Relaxed structures from a DFT study of these cases:
- a Si dangling bond (backed by two Si and one O) with added F near the interface of Al-doped HfO2/SiO2 on Si(001)
- a Si dangling bond (backed by two Si and one O) near the interface of Al-doped HfO2/SiO2 on Si(001)

They can include metastable forms and reference structures, such as a clean host or a free molecule. Learned potentials proposed many of the starting structures, and made any amorphous part.

A periodic cell (Al4FH4Hf30O130Si122, net moment 1 μB), relaxed in r2SCAN:
291
Lattice="10.8885 0 0 0 10.8885 0 1.0586 -0.7859 38.2747" pbc="T T T"
O 3.003 2.81 0.132
Si 9.414 9.212 0.272
Si 1.982 1.567 0.395
Si 6.479 0.776 0.546
Si 9.981 4.261 0.457
Si 1.247 6.517 0.513
Si 7.275 6.93 0.543
Si 4.128 3.865 0.641
Si 4.834 9.943 0.632
Si 0.252 2.619 1.662
Si 0.132 8.168 1.706
Si 8.329 10.779 1.693
Si 3.025 -0.02 1.779
Si 5.682 2.602 1.822
Si 2.902 5.443 1.825
Si 8.441 5.38 1.832
Si 5.713 8.133 1.82
Si 9.741 1.275 3.015
Si 1.582 9.485 3.043
Si 1.567 3.992 3.131
Si 7.057 3.997 3.126
Si 4.302 6.787 3.141
Si 4.318 1.313 3.232
Si 9.74 6.819 3.164
Si 7.075 9.438 3.216
Si 0.212 -0.063 4.417
Si 0.241 5.433 4.438
Si 5.684 -0.073 4.536
Si 8.426 2.635 4.453
Si 2.947 2.686 4.52
Si 5.68 5.383 4.463
Si 2.931 8.151 4.469
Si 8.392 8.089 4.581
Si 1.606 1.255 5.806
Si 4.328 4.042 5.848
Si 9.739 4.101 5.763
Si 1.602 6.76 5.831
Si 7.05 1.31 5.856
Si 7.01 6.711 5.901
Si 4.29 9.465 5.885
Si 9.783 9.47 5.855
Si 0.535 2.984 6.901
Si 2.917 -0.076 7.24
Si 8.346 -0.123 7.178
Si 5.661 2.652 7.203
Si 8.38 5.342 7.24
Si 3.031 5.468 7.174
Si 0.219 8.081 7.203
Si 5.647 8.091 7.234
F 10.402 2.198 8.127
Si 1.718 4.135 8.541
Si 4.299 1.294 8.58
Si 7.003 3.98 8.597
Si 9.742 6.73 8.585
Si 4.319 6.758 8.61
Si 1.546 9.427 8.582
Si 7.006 9.448 8.581
Si 9.411 0.969 8.903
Si 5.651 -0.078 9.948
Si 2.922 2.655 9.921
Si 5.644 5.349 9.946
Si 11.133 5.354 9.907
Si 2.898 8.075 9.935
Si 8.356 8.09 9.942
Si 11.067 -0.203 10.021
Si 8.219 2.592 10.053
Si 9.752 3.943 11.209
Si 1.54 1.256 11.255
Si 4.282 3.989 11.327
Si 1.561 6.722 11.339
Si 6.982 6.739 11.291
Si 4.266 9.435 11.259
Si 6.931 1.241 11.446
Si 9.672 9.398 11.409
Si 8.428 5.354 12.514
Si 2.932 -0.079 12.604
Si 11.039 2.563 12.607
Si 2.954 5.373 12.69
Si 5.572 8.089 12.662
Si 11.071 8.061 12.725
Si 8.318 -0.116 12.804
Si 5.598 2.642 12.759
Si 1.538 3.948 13.885
Si 7.054 4.09 13.923
Si 9.686 6.675 14.01
Si 1.586 9.46 14.001
Si 4.24 1.238 14.072
Si 9.711 1.267 14.13
Si 4.289 6.711 14.139
Si 6.884 9.411 14.121
Si 10.883 5.062 15.215
Si 6.232 5.859 15.227
Si 7.878 7.593 15.188
Si 0.561 0.195 15.348
Si 2.69 2.477 15.282
Si 8.573 2.985 15.302
Si 3.027 8.256 15.425
Si 5.236 10.5 15.476
O 1.577 1.387 15.814
O 9.762 4.011 15.77
O 4.141 9.354 15.909
H 3.292 3.151 16.458
O 0.827 5.546 16.521
H 8.226 7.907 16.593
O 7.792 2.617 16.69
O 6.169 5.363 16.793
O 2.284 7.695 16.781
O 11.129 10.35 16.778
O 5.656 0.285 16.893
Si 1.198 6.742 17.526
O 9.719 1.363 17.845
O 10.721 7.529 17.882
Si 8.316 2.098 18.129
Si 10.514 0.007 18.161
O 4.071 5.082 18.243
Si 5.611 5.558 18.282
Si 5.986 0.122 18.474
O 9.53 9.742 18.709
O 7.233 1.11 18.753
O 5.692 7.08 18.793
O 6.465 9.502 18.758
O 1.77 6.094 18.895
O 8.252 7.543 18.987
Si 9.741 8.16 18.995
O 8.566 3.25 19.235
O 0.699 0.328 19.347
O 6.396 4.643 19.342
Si 2.991 5.175 19.431
Si 6.777 8.085 19.442
O 4.796 0.552 19.479
O 2.523 3.651 19.81
Si 7.603 4.082 20.229
O 10.416 7.994 20.451
O 8.551 5.278 20.818
O 3.642 5.852 20.753
Si 11.171 0.676 20.876
O 9.544 0.93 20.915
O 6.711 8.134 21.055
O 6.863 0.137 21.315
O 0.972 2.064 21.342
Si 2.279 3.03 21.282
O 6.93 3.225 21.448
Hf 4.9 0.682 21.455
Si 8.331 0.431 21.835
O 3.518 2.189 21.915
O 0.64 10.329 21.862
O 1.896 7.849 22.199
O 3.879 10.126 22.197
O 2.003 4.313 22.25
Si 9.084 5.683 22.279
Hf 10.853 8.509 22.262
Hf 2.993 6.291 22.545
Al 7.578 8.489 22.479
O 8.844 9.838 22.5
O 10.636 5.505 22.635
O 8.902 7.293 22.669
O 8.168 1.344 23.189
O 8.149 4.788 23.29
O 5.447 1.433 23.387
Hf 6.839 2.946 23.428
O 4.201 7.547 23.506
Al 0.835 4.445 23.64
Hf 2.892 9.295 23.639
O 6.931 8.949 24.059
O 0.78 8.743 24.25
O 5.089 3.771 24.342
O 1.95 5.719 24.328
Hf 3.782 2.054 24.449
O 1.953 3.065 24.544
O 2.615 0.301 24.581
O 10.36 3.766 24.635
Hf 8.467 -0.289 24.663
O 10.267 0.532 24.65
Hf 8.743 5.084 25.266
O 6.921 6.159 25.282
Hf 5.569 7.89 25.252
Hf 11.184 2.04 25.413
O 7.517 3.402 25.383
O 3.964 9.24 25.415
O 10.197 6.317 25.776
O 7.536 0.837 25.859
O 4.332 6.31 25.929
Hf 10.981 8.194 26.05
O 9.23 9.295 26.018
Hf 5.685 4.702 26.142
Hf 2.504 5.32 26.201
O 4.306 1.424 26.309
Hf 2.968 -0.2 26.671
O 1.544 1.433 26.852
O 3.86 3.967 26.867
O 1.503 6.859 27.038
O 6.325 8.507 27.03
O 1.417 9.362 27.124
Hf 8.05 2.232 27.184
O 10.054 2.244 27.157
O 0.97 4.313 27.167
O 8.661 4.652 27.345
O 6.245 3.224 27.577
O 6.12 5.847 27.895
O 9.933 7.674 27.87
Hf 10.385 5.672 28.009
Hf 8.646 9.265 28.027
O 3.833 9.071 28.207
O 7.92 0.361 28.328
Hf 4.387 2.418 28.283
O 3.124 0.75 28.541
Hf 0.935 2.619 28.48
Hf 5.595 7.668 28.724
Hf 2.031 8.018 28.686
O 3.583 6.6 28.993
O 10.174 9.986 29.047
O 2.73 3.338 29.17
Hf 7.078 4.701 29.199
O 7.954 2.822 29.42
O 7.6 8.256 29.363
O 5.417 0.939 29.473
O 10.793 4.092 29.476
O 11.635 6.598 29.609
O 5.192 3.888 29.812
O 8.893 5.767 29.77
Hf 3.885 -0.538 29.899
Hf 7.389 1.073 30.079
O 1.869 9.507 30.122
Hf 3.569 5.01 30.207
O 11.693 1.521 30.267
O 6.429 6.312 30.448
O 5.034 8.683 30.471
Hf 10.928 -0.403 30.733
Al 8.061 7.095 30.75
Hf 10.909 5.359 31.044
O 8.903 0.202 31.131
O 1.948 4.852 31.451
O 3.806 -0.043 31.789
O 6.547 0.32 31.828
O 4.02 6.15 31.792
Al 1.207 2.217 31.882
O 9.452 6.631 32.04
O 7.466 8.263 32.006
O 10.085 9.182 32.22
O 10.86 3.477 32.349
Hf 5.411 7.635 32.258
O 0.918 7.079 32.522
O 11.454 0.68 32.614
O 2.738 2.493 32.638
Si 5.133 0.026 32.669
Hf 7.966 10.038 32.742
Si 10.366 7.718 32.894
O 7.264 3.464 33.123
Hf 2.539 6.035 33.241
O 6.261 6.072 33.205
O 5.641 9.491 33.248
O 3.504 8.014 33.345
O 5.101 1.404 33.489
O 4.673 3.946 33.522
O 9.147 1.435 33.588
Si 3.925 2.507 33.713
Si 6.178 4.575 33.736
Si 10.679 0.958 34.019
Si 10.939 3.737 34.019
Si 8.281 2.741 34.193
O 1.047 4.941 34.206
O 10.096 7.997 34.488
O 11.399 2.274 34.637
O 9.403 3.873 34.551
O 7.605 -0.452 34.668
O 3.463 -0.42 34.66
Si 3.198 8.875 34.702
O 10.662 -0.333 34.965
O 3.477 5.876 34.988
O 1.618 8.637 34.979
O 3.497 2.135 35.247
O 6.612 4.6 35.28
O 7.476 2.07 35.413
Si 11.007 9.022 35.42
Si 7.071 0.541 35.833
Si 3.873 0.655 35.842
O 4.044 8.239 35.92
O 5.463 0.48 36.143
Si 3.915 6.661 36.31
Si 6.38 4.971 36.811
O 5.323 6.179 36.931
O 10.845 8.924 37.013
O 2.908 0.263 37.1
O 7.853 0.24 37.219
H 10.38 2.926 37.517
O 5.844 3.651 37.547
O 7.766 5.434 37.468
O 2.817 6.532 37.474
H 5.614 8.836 37.491
O 1.269 4.585 38.242
O 9.396 7.243 38.247

A periodic cell (Al4FH4Hf30O130Si122, charge +1), relaxed in r2SCAN:
291
Lattice="10.8885 0 0 0 10.8885 0 1.0586 -0.7859 38.2747" pbc="T T T"
O 2.972 2.781 0.15
Si 9.386 9.178 0.26
Si 1.943 1.539 0.37
Si 9.953 4.202 0.4
Si 6.433 0.747 0.537
Si 1.208 6.486 0.492
Si 7.235 6.889 0.505
Si 4.099 3.835 0.65
Si 4.788 9.909 0.597
Si 0.22 2.59 1.65
Si 0.084 8.109 1.715
Si 2.961 10.815 1.739
Si 8.294 10.752 1.668
Si 5.622 2.551 1.845
Si 8.386 5.293 1.761
Si 2.855 5.411 1.817
Si 5.658 8.089 1.773
Si 9.704 1.247 2.997
Si 1.533 9.447 3.038
Si 1.53 3.958 3.131
Si 7.017 3.955 3.117
Si 9.702 6.676 3.118
Si 4.259 6.758 3.121
Si 4.214 1.264 3.213
Si 7.029 9.392 3.155
Si 0.17 -0.079 4.415
Si 5.628 5.343 4.445
Si 2.874 2.639 4.544
Si 8.408 2.611 4.45
Si 0.193 5.346 4.488
Si 8.324 7.963 4.463
Si 2.884 8.111 4.46
Si 5.605 10.755 4.474
Si 9.723 9.325 5.701
Si 6.949 1.297 5.765
Si 4.282 4.01 5.843
Si 1.556 6.734 5.839
Si 1.511 1.264 5.876
Si 9.72 4 5.865
Si 6.961 6.678 5.87
Si 4.242 9.436 5.867
Si 8.089 10.499 6.87
Si 2.911 -0.064 7.233
Si 5.649 2.649 7.205
Si 0.294 2.761 7.243
Si 2.968 5.415 7.19
Si 8.365 5.362 7.231
Si 5.586 8.046 7.214
Si 11.074 8.099 7.201
F 9.302 0.46 7.797
Si 4.294 1.307 8.586
Si 7.004 4.007 8.58
Si 1.661 4.093 8.588
Si 4.269 6.726 8.61
Si 9.738 6.744 8.588
Si 6.944 9.404 8.566
Si 1.535 9.47 8.578
Si 10.047 1.595 8.905
Si 5.681 -0.038 9.939
Si 11.158 5.417 9.94
Si 2.907 8.117 9.936
Si 8.389 8.14 9.935
Si 2.972 2.694 9.962
Si 8.339 2.692 10.007
Si 5.665 5.383 9.953
Si 0.303 -0.06 10.075
Si 4.332 4.035 11.349
Si 9.806 4.027 11.265
Si 7.02 6.783 11.29
Si 4.307 9.469 11.259
Si 1.666 1.309 11.36
Si 7.043 1.281 11.385
Si 1.594 6.779 11.36
Si 9.71 9.505 11.37
Si 11.092 2.612 12.642
Si 8.466 5.427 12.551
Si 3.033 -0.052 12.668
Si 5.694 2.678 12.725
Si 2.993 5.422 12.707
Si 5.61 8.122 12.662
Si 11.1 8.149 12.708
Si 8.368 -0.062 12.819
Si 1.586 4.002 13.911
Si 7.103 4.134 13.935
Si 9.733 6.759 14.022
Si 1.63 9.502 14.017
Si 4.347 1.297 14.085
Si 6.922 9.449 14.115
Si 9.763 1.32 14.159
Si 4.329 6.76 14.152
Si 10.933 5.13 15.226
Si 6.264 5.897 15.24
Si 7.911 7.64 15.205
Si 2.769 2.532 15.285
Si 8.618 3.04 15.329
Si 0.624 0.244 15.367
Si 3.066 8.299 15.448
Si 5.295 10.544 15.492
O 1.667 1.424 15.794
O 9.795 4.09 15.764
O 4.176 9.414 15.896
H 3.367 3.201 16.464
O 0.888 5.603 16.52
H 8.247 7.978 16.605
O 7.843 2.666 16.71
O 6.18 5.386 16.789
O 2.336 7.743 16.805
O 11.2 10.402 16.792
O 5.723 0.313 16.902
Si 1.243 6.788 17.55
O 9.767 1.397 17.837
O 10.758 7.568 17.878
Si 8.364 2.125 18.15
Si 10.553 0.038 18.175
O 4.092 5.099 18.248
Si 5.632 5.57 18.29
Si 6.034 0.142 18.494
O 9.554 9.769 18.679
O 7.286 1.124 18.757
O 5.727 7.093 18.79
O 6.498 9.514 18.755
O 1.806 6.13 18.91
O 8.285 7.564 18.969
Si 9.769 8.191 18.994
O 8.61 3.271 19.257
O 6.429 4.64 19.321
O 0.725 0.341 19.368
Si 3.017 5.192 19.447
Si 6.811 8.098 19.443
O 4.83 0.575 19.473
O 2.527 3.672 19.805
Si 7.625 4.098 20.239
O 10.438 8.033 20.448
O 8.555 5.308 20.822
O 3.676 5.857 20.765
Si 11.187 0.689 20.898
O 9.559 0.932 20.917
O 6.745 8.14 21.052
O 6.876 0.148 21.307
O 0.976 2.087 21.349
Si 2.291 3.043 21.279
O 6.943 3.24 21.447
Hf 4.91 0.687 21.46
Si 8.341 0.439 21.838
O 3.529 2.192 21.891
O 0.661 10.345 21.883
O 1.909 7.849 22.204
O 3.894 10.124 22.193
O 2.026 4.324 22.252
Si 9.101 5.69 22.286
Hf 10.871 8.522 22.275
Al 7.599 8.492 22.486
O 8.853 9.847 22.502
O 10.652 5.497 22.629
Hf 3.007 6.293 22.558
O 8.93 7.304 22.675
O 8.171 1.354 23.188
O 8.158 4.799 23.291
O 5.449 1.44 23.384
Hf 6.842 2.956 23.43
O 4.216 7.548 23.514
Al 0.848 4.439 23.642
Hf 2.907 9.299 23.642
O 6.94 8.951 24.059
O 5.091 3.776 24.342
O 1.964 5.712 24.337
O 0.791 8.744 24.255
Hf 3.786 2.058 24.459
O 1.949 3.047 24.523
O 2.629 0.298 24.579
O 10.269 0.529 24.644
O 10.363 3.768 24.635
Hf 8.466 -0.284 24.663
Hf 8.749 5.083 25.269
O 6.923 6.161 25.285
Hf 5.581 7.891 25.258
Hf 11.182 2.039 25.407
O 7.515 3.404 25.383
O 3.974 9.241 25.421
O 10.201 6.319 25.767
O 7.533 0.841 25.859
O 4.339 6.319 25.943
O 9.227 9.298 26.015
Hf 5.688 4.704 26.145
Hf 10.974 8.198 26.053
Hf 2.51 5.333 26.215
O 4.309 1.423 26.314
Hf 2.966 -0.204 26.67
O 1.547 1.432 26.843
O 3.859 3.965 26.861
O 1.487 6.859 27.048
O 6.343 8.51 27.04
O 1.416 9.36 27.128
Hf 8.049 2.23 27.186
O 10.053 2.239 27.155
O 0.973 4.311 27.163
O 8.665 4.648 27.345
O 6.244 3.224 27.58
O 6.123 5.845 27.899
O 9.911 7.665 27.863
Hf 10.386 5.67 28.004
Hf 8.62 9.252 28.018
O 3.833 9.064 28.209
O 7.913 0.356 28.327
Hf 4.383 2.414 28.282
O 3.118 0.745 28.539
Hf 0.929 2.611 28.472
Hf 5.592 7.663 28.726
Hf 2.027 8.015 28.689
O 3.574 6.588 28.987
O 10.154 9.967 29.047
O 2.723 3.33 29.167
Hf 7.073 4.693 29.204
O 7.949 2.815 29.424
O 7.589 8.249 29.373
O 5.409 0.935 29.476
O 10.789 4.086 29.47
O 11.624 6.598 29.613
O 5.184 3.884 29.813
O 8.886 5.758 29.777
Hf 3.878 -0.543 29.897
Hf 7.381 1.065 30.078
O 1.861 9.503 30.122
Hf 3.557 4.999 30.202
O 11.672 1.507 30.258
O 6.419 6.305 30.456
O 5.024 8.673 30.474
Hf 10.913 -0.418 30.724
Al 8.053 7.086 30.752
Hf 10.893 5.351 31.036
O 8.889 0.188 31.134
O 1.933 4.841 31.453
O 3.793 -0.055 31.788
O 6.535 0.31 31.83
O 4.006 6.141 31.788
Al 1.18 2.202 31.871
O 9.44 6.619 32.045
O 7.456 8.251 32.013
O 10.071 9.171 32.227
O 10.838 3.463 32.347
Hf 5.401 7.62 32.252
O 0.908 7.072 32.529
O 11.434 0.666 32.614
O 2.712 2.467 32.627
Si 5.122 0.009 32.664
Hf 7.955 10.026 32.74
Si 10.353 7.707 32.894
O 7.242 3.444 33.122
Hf 2.521 6.015 33.23
O 6.245 6.055 33.209
O 5.624 9.475 33.249
O 3.489 7.99 33.351
O 5.08 1.383 33.497
O 4.643 3.928 33.486
O 9.128 1.414 33.593
Si 3.901 2.489 33.694
Si 6.145 4.553 33.717
Si 10.665 0.943 34.018
Si 10.919 3.723 34.013
Si 8.263 2.723 34.188
O 1.027 4.927 34.206
O 10.082 7.983 34.492
O 11.376 2.262 34.64
O 9.381 3.857 34.55
O 7.583 -0.467 34.676
O 3.447 -0.444 34.658
Si 3.186 8.851 34.702
O 10.653 -0.344 34.977
O 3.457 5.842 34.99
O 1.607 8.62 34.999
O 3.473 2.126 35.235
O 6.531 4.557 35.276
O 7.459 2.062 35.416
Si 10.994 9.008 35.416
Si 7.043 0.534 35.823
Si 3.85 0.646 35.819
O 4.028 8.211 35.926
O 5.436 0.475 36.153
Si 3.883 6.633 36.305
Si 6.337 4.939 36.8
O 5.271 6.134 36.967
O 10.825 8.896 37.017
O 2.874 0.258 37.079
O 7.813 0.24 37.227
H 10.4 2.848 37.447
O 7.738 5.421 37.418
O 2.774 6.519 37.471
H 5.572 8.824 37.453
O 5.851 3.621 37.581
O 1.23 4.553 38.23
O 9.365 7.211 38.255

A periodic cell (Al4FH4Hf30O130Si122, charge +1), relaxed in r2SCAN:
291
Lattice="10.8885 0 0 0 10.8885 0 1.0586 -0.7859 38.2747" pbc="T T T"
O 3.003 2.822 0.151
Si 9.424 9.216 0.258
Si 1.988 1.571 0.378
Si 9.983 4.267 0.435
Si 6.483 0.779 0.53
Si 1.256 6.529 0.493
Si 7.275 6.933 0.53
Si 4.142 3.871 0.631
Si 4.834 9.946 0.615
Si 0.252 2.623 1.643
Si 0.139 8.173 1.697
Si 8.332 10.781 1.679
Si 3.026 -0.016 1.767
Si 5.686 2.602 1.818
Si 8.444 5.381 1.818
Si 2.914 5.456 1.803
Si 5.715 8.141 1.806
Si 9.742 1.282 2.998
Si 1.587 9.49 3.034
Si 1.573 4.004 3.099
Si 7.061 4.001 3.117
Si 4.307 6.796 3.128
Si 9.743 6.821 3.148
Si 4.315 1.317 3.221
Si 7.075 9.445 3.202
Si 0.209 -0.054 4.405
Si 8.432 2.636 4.446
Si 0.255 5.444 4.42
Si 5.686 -0.068 4.533
Si 2.954 2.705 4.502
Si 5.686 5.391 4.452
Si 2.937 8.158 4.461
Si 8.395 8.095 4.571
Si 9.753 4.105 5.748
Si 1.611 1.266 5.791
Si 4.336 4.052 5.84
Si 1.609 6.768 5.823
Si 9.79 9.471 5.848
Si 7.05 1.319 5.853
Si 7.018 6.715 5.893
Si 4.292 9.471 5.881
Si 0.521 2.97 6.923
Si 2.918 -0.066 7.249
Si 8.346 -0.123 7.181
Si 5.658 2.657 7.204
Si 8.39 5.342 7.247
Si 3.038 5.475 7.173
Si 0.22 8.081 7.202
Si 5.65 8.094 7.238
F 10.4 2.196 8.134
Si 1.723 4.14 8.541
Si 4.304 1.299 8.587
Si 7.005 3.974 8.599
Si 9.743 6.737 8.59
Si 4.32 6.76 8.618
Si 1.541 9.429 8.584
Si 7.003 9.447 8.59
Si 9.412 0.971 8.91
Si 2.924 2.652 9.931
Si 11.125 5.359 9.915
Si 2.895 8.076 9.949
Si 5.646 -0.08 9.962
Si 5.643 5.346 9.959
Si 8.351 8.086 9.956
Si 11.059 10.68 10.044
Si 8.214 2.583 10.077
Si 9.753 3.941 11.222
Si 1.534 1.261 11.268
Si 4.277 3.991 11.34
Si 6.976 6.738 11.307
Si 4.262 9.434 11.275
Si 1.557 6.723 11.351
Si 9.658 9.392 11.431
Si 6.921 1.233 11.47
Si 8.422 5.353 12.528
Si 2.928 -0.079 12.618
Si 11.035 2.564 12.626
Si 2.95 5.377 12.706
Si 5.568 8.089 12.681
Si 11.065 8.062 12.743
Si 8.311 -0.118 12.833
Si 5.592 2.643 12.776
Si 1.536 3.951 13.9
Si 7.05 4.088 13.937
Si 9.678 6.675 14.023
Si 1.581 9.461 14.015
Si 4.235 1.239 14.085
Si 9.709 1.268 14.149
Si 6.877 9.407 14.144
Si 4.283 6.713 14.156
Si 10.881 5.065 15.229
Si 6.222 5.855 15.245
Si 7.871 7.587 15.207
Si 2.691 2.484 15.299
Si 8.566 2.984 15.321
Si 0.558 0.197 15.367
Si 3.018 8.256 15.445
Si 5.229 10.504 15.497
O 1.576 1.393 15.814
O 9.756 4.013 15.77
O 4.132 9.358 15.912
H 3.297 3.159 16.471
O 0.83 5.553 16.523
H 8.224 7.901 16.609
O 7.783 2.616 16.699
O 6.147 5.351 16.797
O 2.27 7.7 16.791
O 11.133 10.352 16.789
O 5.645 0.3 16.901
Si 1.182 6.747 17.543
O 9.721 1.368 17.833
O 10.698 7.53 17.873
Si 8.315 2.094 18.141
Si 10.506 0.009 18.173
O 4.046 5.079 18.238
Si 5.588 5.547 18.293
Si 5.977 0.125 18.489
O 6.434 9.494 18.744
O 9.511 9.744 18.693
O 7.242 1.091 18.751
O 5.679 7.071 18.791
O 1.754 6.098 18.904
O 8.232 7.547 18.971
Si 9.721 8.163 18.994
O 8.558 3.252 19.237
O 6.375 4.62 19.335
O 0.689 0.324 19.355
Si 2.973 5.171 19.438
Si 6.758 8.083 19.442
O 4.79 0.572 19.481
O 2.494 3.651 19.808
Si 7.587 4.078 20.232
O 10.399 7.999 20.442
O 3.637 5.845 20.749
O 8.521 5.289 20.81
Si 11.16 0.672 20.888
O 9.532 0.924 20.909
O 6.697 8.138 21.051
O 6.853 0.136 21.311
Si 2.264 3.03 21.285
O 0.96 2.06 21.35
O 6.92 3.217 21.447
Hf 4.891 0.696 21.466
Si 8.319 0.429 21.836
O 3.51 2.2 21.908
O 0.627 10.323 21.868
O 1.888 7.86 22.18
O 3.863 10.138 22.188
O 1.987 4.312 22.255
Si 9.062 5.693 22.27
Hf 10.841 8.498 22.264
Hf 2.986 6.308 22.541
Al 7.557 8.499 22.481
O 8.833 9.839 22.502
O 10.621 5.535 22.607
O 8.878 7.3 22.663
O 8.161 1.343 23.188
O 8.142 4.789 23.284
O 5.438 1.438 23.392
Hf 6.837 2.946 23.433
O 4.19 7.565 23.493
Al 0.814 4.486 23.625
Hf 2.875 9.312 23.633
O 6.915 8.95 24.061
O 0.77 8.747 24.24
O 5.096 3.774 24.345
O 1.921 5.767 24.301
Hf 3.788 2.068 24.479
O 2.608 0.325 24.578
O 1.989 3.144 24.619
O 10.361 3.776 24.611
Hf 8.484 -0.286 24.665
O 10.271 0.56 24.652
Hf 5.551 7.89 25.245
Hf 8.729 5.088 25.265
O 6.917 6.16 25.281
Hf 11.189 2.067 25.422
O 7.524 3.396 25.381
O 3.946 9.246 25.406
O 10.197 6.304 25.773
O 7.537 0.83 25.858
O 4.315 6.289 25.904
Hf 10.993 8.172 26.043
O 9.246 9.289 26.013
Hf 5.679 4.707 26.146
Hf 2.486 5.264 26.157
O 4.316 1.413 26.32
Hf 2.962 -0.201 26.673
O 1.543 1.425 26.854
O 3.861 3.954 26.867
O 1.515 6.823 27.027
O 6.308 8.5 27.02
O 1.423 9.343 27.116
Hf 8.05 2.226 27.18
O 10.054 2.243 27.153
O 0.96 4.29 27.162
O 8.658 4.653 27.346
O 6.248 3.222 27.576
O 6.117 5.846 27.894
O 9.955 7.668 27.868
Hf 10.392 5.66 28.004
Hf 8.668 9.262 28.022
O 3.833 9.072 28.203
O 7.931 0.353 28.323
Hf 4.394 2.414 28.291
O 3.119 0.751 28.547
Hf 0.944 2.604 28.486
Hf 5.599 7.67 28.719
Hf 2.038 7.999 28.671
O 3.597 6.606 29.001
O 10.188 9.985 29.046
O 2.732 3.336 29.174
Hf 7.085 4.697 29.192
O 7.611 8.25 29.349
O 7.954 2.815 29.419
O 5.421 0.932 29.471
O 10.797 4.078 29.478
O 11.646 6.582 29.607
O 5.196 3.886 29.811
O 8.902 5.761 29.768
Hf 3.88 -0.546 29.896
Hf 7.395 1.064 30.072
O 1.874 9.49 30.119
Hf 3.573 5.008 30.201
O 11.702 1.509 30.273
O 6.438 6.312 30.447
O 5.045 8.685 30.468
Hf 10.942 -0.414 30.733
Al 8.07 7.092 30.739
Hf 10.913 5.349 31.037
O 8.912 0.193 31.13
O 1.954 4.848 31.456
O 3.812 -0.045 31.787
O 6.557 0.319 31.827
O 4.032 6.139 31.794
Al 1.218 2.209 31.883
O 9.461 6.626 32.038
O 7.478 8.262 31.996
Hf 5.423 7.629 32.244
O 10.093 9.178 32.229
O 10.872 3.468 32.356
O 0.927 7.076 32.528
O 11.47 0.671 32.62
O 2.748 2.487 32.64
Si 5.143 0.018 32.66
Hf 7.978 10.033 32.733
Si 10.374 7.71 32.892
O 7.282 3.461 33.12
Hf 2.545 6.027 33.232
O 6.277 6.071 33.2
O 5.647 9.483 33.244
O 3.511 8.005 33.341
O 5.109 1.389 33.498
O 4.69 3.938 33.515
O 9.16 1.428 33.592
Si 3.939 2.502 33.707
Si 6.191 4.573 33.722
Si 10.693 0.953 34.02
Si 10.953 3.73 34.021
Si 8.297 2.737 34.187
O 1.062 4.933 34.216
O 10.11 7.987 34.492
O 11.409 2.267 34.647
O 9.417 3.866 34.558
O 7.612 -0.458 34.669
O 3.47 -0.427 34.66
Si 3.214 8.867 34.693
O 10.674 -0.337 34.972
O 3.49 5.863 34.987
O 1.636 8.631 34.991
O 3.511 2.137 35.247
O 6.613 4.603 35.273
O 7.483 2.073 35.409
Si 11.021 9.017 35.41
Si 7.077 0.543 35.818
Si 3.886 0.654 35.825
O 4.067 8.234 35.913
O 5.472 0.478 36.155
Si 3.925 6.658 36.297
Si 6.385 4.969 36.798
O 5.317 6.164 36.954
O 10.858 8.922 37.011
O 2.922 0.269 37.095
O 7.86 0.251 37.216
H 10.382 2.936 37.497
O 5.875 3.642 37.547
O 7.77 5.441 37.459
O 2.819 6.552 37.465
H 5.602 8.839 37.479
O 1.275 4.593 38.242
O 9.405 7.245 38.258
